formula & system & functional & remark & Bader charge on N in the ground state [e] & final-state partial charge on N from Bader analysis, including the charge of the core hole [e] \\
\hline
bare β-Si3N4 (0001) surface & surface N atom (bonded to 2 Si, and to Al of the adsorbate; 0.3 Å below the adsorbate-free surface's top heavy atom) beside intact adsorbed AlCl3, surface coverage 0.67 nm⁻² & r²SCAN on r²SCAN+rVV10 geometries & the surface is metastable, as it has a lower form; at best metastable, as a reacted form is lower & -2.31 & -1.71 \\